ScVTa2O8 (space group P2) / HSE06+BSE / binding energy of the first direct exciton 2.763 eV